r2SCAN run on H at the bcc Mo Σ19 (116)[1-10] symmetric tilt boundary, areal solute density 1/0.61 nm⁻² (remark: this method missed its lab check) finished: lowest segregation energy, referenced to an interstitial site in bulk Mo (negative values favour segregation) = -0.98 eV